Computed values

With PBEsol on HSE06 geometries, we obtain for a substitutional Ru impurity at the Al site (Ru_Al) in alpha-Al2O3 in R-3c (charge +1, spin 1, about C1 symmetry, nucleus: O with 3 Al at 1.85 to 2.00 Å and 1 Ru at 1.96 Å, 1.96 Å from the atom with the most spin) an a_iso(¹⁷O) of -2.46 MHz, a ¹⁷O anisotropic hfi parameter (A∥ − a)/2 of -7.15 MHz, an electric quadrupole interaction constant eQV_zz/h of O-17 of -3.39 MHz and a local spin population from Voronoi analysis of 0.085 electrons.